Calculated properties

Calculations on Mo₃Si (Pm3̄n, #223) (Cr₃Si-type crystal, [100] tensile test, cell otherwise free to relax) with r2SCAN (remark: past the first instability in r2SCAN) yield an interatomic distance for the most elongated Mo–Mo neighbor pair under 20% tensile strain of 2.931 Å, an interatomic distance for the most elongated Mo–Mo neighbor pair under 22.5% tensile strain of 2.992 Å, an interatomic distance for the most elongated Mo–Mo neighbor pair under 25% tensile strain of 3.053 Å, an interatomic distance for the most elongated Mo–Mo neighbor pair under 27.5% tensile strain of 3.114 Å, an interatomic distance for the most elongated Mo–Mo neighbor pair under 30% tensile strain of 3.175 Å and an interatomic distance for the most elongated Mo–Mo neighbor pair under 32.5% tensile strain of 3.236 Å.